Simulation summary

DFT-HSE06 run on sinoite (disilicon dinitride oxide), Ni atom occupying a Si lattice site, in its lowest form at each charge (remark: the supercell may bias an open shell's anisotropy; not checked against measurements) finished: lowest eigenvalue of the elastic dipole tensor in charge state -1, with the Fermi level at the VBM (positive for lattice expansion) = 5.4 eV, intermediate principal double-force moment of the defect (elastic dipole, positive = expansive), charge -1, Fermi level at the top of the valence band = 8.4 eV, largest eigenvalue of the defect force-dipole tensor at charge -1, with the Fermi level at the valence band edge (positive when the defect expands the lattice) = 11.7 eV
DFT-HSE06 run on wurtzite aluminum nitride in P63mc, No. 186, Sn atom occupying an Al lattice site, in its lowest form at each charge (remark: not checked against measurements) finished: lowest eigenvalue of the elastic dipole tensor in charge state -1, with the Fermi level at the VBM (positive for lattice expansion) = 18.0 eV, intermediate principal double-force moment of the defect (elastic dipole, positive = expansive), charge -1, Fermi level at the top of the valence band = 19.3 eV, largest eigenvalue of the defect force-dipole tensor at charge -1, with the Fermi level at the valence band edge (positive when the defect expands the lattice) = 19.3 eV
DD-r2SCAN run on theta-aluminum oxide, aluminum–oxygen divacancy (V(Al)–V(O)), in its lowest form at each charge (remark: the supercell may bias an open shell's anisotropy; not checked against measurements) finished: lowest eigenvalue of the elastic dipole tensor in charge state +1, with the Fermi level at the VBM (positive for lattice expansion) = -5.6 eV, intermediate principal double-force moment of the defect (elastic dipole, positive = expansive), charge +1, Fermi level at the top of the valence band = -0.5 eV, largest eigenvalue of the defect force-dipole tensor at charge +1, with the Fermi level at the valence band edge (positive when the defect expands the lattice) = 2.3 eV
DFT-PBEsol run on zinc-blende indium(III) phosphide in F-43m, No. 216, H interstitial, in the lowest form on its migration path (remark: the same calculation in r2SCAN missed its lab check) finished: lowest eigenvalue of the elastic dipole tensor in charge state +1, with the Fermi level at the VBM (positive for lattice expansion) = 5.0 eV, intermediate principal double-force moment of the defect (elastic dipole, positive = expansive), charge +1, Fermi level at the top of the valence band = 5.0 eV, largest eigenvalue of the defect force-dipole tensor at charge +1, with the Fermi level at the valence band edge (positive when the defect expands the lattice) = 7.7 eV
DFT-PBEsol run on wurtzite GaN in P63mc, interstitial P, in the lowest form on its migration path (remark: not checked against measurements) finished: lowest eigenvalue of the elastic dipole tensor in charge state +3, with the Fermi level at the VBM (positive for lattice expansion) = 21.7 eV, intermediate principal double-force moment of the defect (elastic dipole, positive = expansive), charge +3, Fermi level at the top of the valence band = 21.7 eV, largest eigenvalue of the defect force-dipole tensor at charge +3, with the Fermi level at the valence band edge (positive when the defect expands the lattice) = 26.6 eV
DFT-HSE06 run on diamond cubic silicon, Al-Ga pair (Al(Si)–Ga(Si)), in its lowest form at each charge finished: lowest principal value of the force dipole tensor at defect charge q = 0 (positive when it dilates the crystal) = -1.1 eV, middle principal value of the elastic dipole tensor P_ij at q = 0 (positive = expands the crystal) = 10.6 eV, P_1 in the 0 charge state (elastic dipole principal values ordered P_1 ≥ P_2 ≥ P_3, positive for dilatation of the crystal) = 10.6 eV
DFT-r2SCAN run on beta-silicon nitride, Mn interstitial, in the lowest form on its migration path (remark: the supercell may bias an open shell's anisotropy; a doubtful electronic state; not checked against measurements) finished: lowest principal value of the force dipole tensor at defect charge q = 0 (positive when it dilates the crystal) = 0.6 eV, middle principal value of the elastic dipole tensor P_ij at q = 0 (positive = expands the crystal) = 0.9 eV, P_1 in the 0 charge state (elastic dipole principal values ordered P_1 ≥ P_2 ≥ P_3, positive for dilatation of the crystal) = 12.2 eV
DFT-HSE06 run on alpha-quartz SiO2 in P3221, C on Si's site next to interstitial H, in its lowest form at each charge (remark: not checked against measurements) finished: lowest eigenvalue of the elastic dipole tensor in charge state -1, with the Fermi level at the VBM (positive for lattice expansion) = -7.0 eV, intermediate principal double-force moment of the defect (elastic dipole, positive = expansive), charge -1, Fermi level at the top of the valence band = -1.2 eV, largest eigenvalue of the defect force-dipole tensor at charge -1, with the Fermi level at the valence band edge (positive when the defect expands the lattice) = 6.7 eV
RPBE run on alpha-titanium in P63/mmc, No. 194, Cr at a substitutional site (remark: the same calculation in PBEsol missed its lab check) finished: lowest eigenvalue of the elastic dipole tensor (positive for lattice expansion) = -2.8 eV, median of the three elastic dipole tensor eigenvalues (positive when the crystal tends to expand) = -2.0 eV, elastic dipole tensor, max. principal value (> 0 for expansion) = -2.0 eV
DD-r2SCAN run on orthorhombic hafnia (HfO2) in Pca21, No. 29, Al atom occupying a Hf lattice site, in its lowest form at each charge (remark: not checked against measurements) finished: lowest eigenvalue of the elastic dipole tensor in charge state -1, with the Fermi level at the VBM (positive for lattice expansion) = -8.4 eV, intermediate principal double-force moment of the defect (elastic dipole, positive = expansive), charge -1, Fermi level at the top of the valence band = -5.9 eV, largest eigenvalue of the defect force-dipole tensor at charge -1, with the Fermi level at the valence band edge (positive when the defect expands the lattice) = 3.5 eV
DFT-r2SCAN run on beta-gallium(III) oxide in C2/m, No. 12, Re atom occupying a Ga lattice site, in its lowest form at each charge (remark: the supercell may bias an open shell's anisotropy; not checked against measurements) finished: lowest eigenvalue of the elastic dipole tensor in charge state +1, with the Fermi level at the VBM (positive for lattice expansion) = 3.7 eV, intermediate principal double-force moment of the defect (elastic dipole, positive = expansive), charge +1, Fermi level at the top of the valence band = 5.9 eV, largest eigenvalue of the defect force-dipole tensor at charge +1, with the Fermi level at the valence band edge (positive when the defect expands the lattice) = 7.0 eV
DFT-r2SCAN run on hcp Ru in P63/mmc, Si on Ru's site next to a vacancy of Ru, in the lowest form on its migration path (remark: a rival form or path lies close; the same calculation in PBEsol missed its lab check) finished: lowest eigenvalue of the elastic dipole tensor (positive for lattice expansion) = -13.0 eV, median of the three elastic dipole tensor eigenvalues (positive when the crystal tends to expand) = -10.8 eV, elastic dipole tensor, max. principal value (> 0 for expansion) = -7.5 eV